PBEsol ΔSCF on r2SCAN+rVV10 geometries gives a surface Hf atom (bonded to 4 O, and to N of the adsorbate; 0.8 Å below the adsorbate-free surface's top heavy atom) beside intact adsorbed HfCp(NMe2)3 on bare (001) surface of monoclinic HfO2 (adsorbate coverage of 0.95 per nm²) (remark: its lab check passed, but had no case like this; the surface is metastable, as it has a lower form; partly dissociated, with a bond stretched by over 18%; a bond of the surface opens; less sure, as electrons probably drifted into a level that the hole pulls down; less sure for a transition metal in a compound) a Hf 4f7/2 BE shift from the substrate signal of -0.09 eV.